Q: What does r2SCAN with HSE06 band edges give for the Sr/Si (111) interface?
A: The barrier height Φ_Bn is 0.523 eV and the barrier height Φ_Bp is 0.596 eV.

Task: estimate the HSE06+SOC result for Si0.28125Ge0.71875/Si0.46875Ge0.53125 on Si0.5Ge0.5(001).
Answer: conduction band offset E_c(second layer) − E_c(first layer) -0.102 eV, valence band offset E_v(first layer) − E_v(second layer) 0.197 eV, theoretical E_g(first layer) 0.870 eV and theoretical E_g(second layer) 0.965 eV

Q: What does r2SCAN give for L21 AlFeCo2?
A: The density is 7.36 g/cm3, the energy above the lowest-energy combination of other phases is -8 meV per atom, the cohesive energy is 4.82 eV/atom and the N(E_F) is 0.23 per eV per atom.

Task: estimate the HSE06+SOC result for Zn0.5Cd0.5S/In0.125Al0.875P, strained to GaAs (110).
Answer: valence band offset E_v(first layer) − E_v(second layer) -0.793 eV, theoretical E_g(first layer) 2.54 eV and theoretical E_g(second layer) 2.09 eV

Q: What does r2SCAN+rVV10 with HSE06 band edges give for Pt (001) in contact with ThO2 (110)?
A: The barrier height Φ_Bn is 3.54 eV.

Q: What does r2SCAN+rVV10 give for Cu3Al (100)/AlGaN2 (010) [wurtzite (10-10)], lattice match 3?
A: The minimum interfacial distance is 1.93 Å and the interface dipole is 0.484 eV.

As measured, the interface of AlN with GaN (wurtzite) has a valence band offset of 0.6 eV (GaN's edge is the higher, nanostructure, nonpolar, nanorod heterostructure, photoelectron spectroscopy).
Q: What does HSE06+SOC give for GaN/AlN on Al0.5Ga0.5N(0001) (remark: this method failed a lab check: barrier for holes)?
A: The valence band offset E_v(first layer) − E_v(second layer) is 0.682 eV.

Task: estimate the r2SCAN+rVV10 result for LiBr (110)/Ga2Se3 (010).
Answer: ideal work of separation (W_sep) 0.670 J m⁻², minimum interfacial distance 2.46 Å and interface dipole -0.0255 eV

Task: estimate the r2SCAN result for NdMg2Si2 [P4/mmm] (remark: 4f moments left out).
Answer: net magnetic moment μ 0.0 μB per atom

Q: What does r2SCAN give for CoRe4V3 [No. 229]?
A: The atomic volume is 14 Å3/atom.

Q: What does r2SCAN give for the (100) surface of Na3CuTa2Sb2O12 [P42/n] (remark: may be polar)?
A: The γ_surf is 1.2 J m⁻².

Q: What does r2SCAN with HSE06 band edges give for the La/Ge (100) interface?
A: The barrier height Φ_Bn is 0.216 eV and the barrier height Φ_Bp is 0.436 eV.

Task: estimate the r2SCAN+rVV10 result for Li2O (111)/SrF2 (111).
Answer: ideal work of separation (W_sep) 0.330 J m⁻², minimum interfacial distance 1.99 Å and interface dipole -0.120 eV

Task: estimate the r2SCAN+rVV10 result for Fm-3m PrH2(111) on Fd-3m Ge(111), fit 3 (remark: this method failed a lab check: work of separation).
Answer: ideal work of separation (W_sep) 1.89 J m⁻²

Q: What does r2SCAN+rVV10 give for KCl (110)/BeSe (110)?
A: The ideal work of separation (W_sep) is 0.317 J m⁻², the minimum interfacial distance is 2.03 Å and the interface dipole is -1.90 eV.

Q: What does r2SCAN+rVV10 with HSE06 band edges give for the cubic GaN (110)/TeO2 (101) interface?
A: The valence band offset E_v(film) − E_v(substrate) is 0.990 eV and the conduction band offset E_c(film) − E_c(substrate) is -0.132 eV.

Task: estimate the r2SCAN result for LaYScAlO6 [Pc].
Answer: atomic volume 12 Å3/atom

Q: What does r2SCAN+rVV10 with HSE06 band edges give for the TiSb2 (101)/ScVO4 (101) interface (remark: this method failed a lab check: a barrier's change between two metals on one substrate)?
A: The barrier height Φ_Bn is 0.347 eV and the barrier height Φ_Bp is 3.79 eV.

Task: estimate the HSE06 with spin-orbit coupling where it matters, at 300 K result for TeO3 [No. 163].
Answer: electron density-of-states effective mass (HSE06) 0.33 m_0

Q: What does r2SCAN+rVV10 give for Ir (111)/SrSi6N8 (010)?
A: The minimum interfacial distance is 2.07 Å and the interface dipole is 0.0373 eV.

Q: What does r2SCAN+rVV10 with HSE06 band edges give for the cubic CuI (100)/CuBSe2 (110) interface?
A: The valence band offset E_v(film) − E_v(substrate) is 0.736 eV and the conduction band offset E_c(film) − E_c(substrate) is 0.947 eV.

Task: estimate the r2SCAN result for NiAs-type MgS.
Answer: net magnetic moment μ 0.0 μB per atom

Task: estimate the r2SCAN+rVV10 result for CaSO4 (010)/cubic C (100).
Answer: ideal work of separation (W_sep) 0.313 J m⁻², minimum interfacial distance 2.63 Å and interface dipole -0.0180 eV

Task: estimate the HSE06+SOC result for In0.9375Ga0.0625As/In0.375Al0.375Ga0.25As0.5Sb0.5, strained to In0.625Al0.375As (001).
Answer: conduction band offset E_c(second layer) − E_c(first layer) 0.851 eV, valence band offset E_v(first layer) − E_v(second layer) -0.225 eV, theoretical E_g(first layer) 0.341 eV and theoretical E_g(second layer) 0.967 eV

Task: estimate the r2SCAN+rVV10 result for the La2TeI2 bilayer.
Answer: work of adhesion (W_ad) 0.207 J m⁻², shear stiffness 9.56 GPa/nm and spacing between the closest atomic planes of the two layers 3.32 Å

Q: What does r2SCAN+rVV10 with HSE06 band edges give for P4/mmm Ba2Nb5O9(001) on Fd-3m C(100) (remark: this method failed a lab check: a barrier's change between two metals on one substrate)?
A: The barrier height Φ_Bn is 4.25 eV and the barrier height Φ_Bp is 1.06 eV.

Task: estimate the r2SCAN+rVV10 with HSE06 band edges result for the RbPrSe2 (10-14)/CuGaS2 (101) interface (remark: 4f levels left out).
Answer: valence band offset E_v(film) − E_v(substrate) -0.340 eV and conduction band offset E_c(film) − E_c(substrate) -0.00888 eV

Q: What does r2SCAN+rVV10 with HSE06 band edges give for P6/mmm HfB2(0001) on P63mc AlN(0001)A (remark: this method failed a lab check: a barrier's change between two metals on one substrate)?
A: The barrier height Φ_Bn is 2.70 eV and the barrier height Φ_Bp is 2.95 eV.

Q: What does r2SCAN+rVV10 give for TiO2 (101) (P42/mnm)/rhombohedral LaAlO3 (0001), lattice match 3?
A: The ideal work of separation (W_sep) is 1.88 J m⁻², the minimum interfacial distance is 1.88 Å and the interface dipole is 1.11 eV.

Task: estimate the r2SCAN+rVV10 result for Ac (111)/Si (111).
Answer: minimum interfacial distance 3.25 Å and interface dipole -1.47 eV

Task: estimate the r2SCAN+rVV10 with HSE06 band edges result for the PbF2 (110)/Ca2SnO4 (010) interface.
Answer: valence band offset E_v(film) − E_v(substrate) 0.00803 eV and conduction band offset E_c(film) − E_c(substrate) 0.962 eV

Q: What does r2SCAN+rVV10 give for Pt (110)/SiGe (110), lattice match 2?
A: The minimum interfacial distance is 2.28 Å and the interface dipole is 0.432 eV.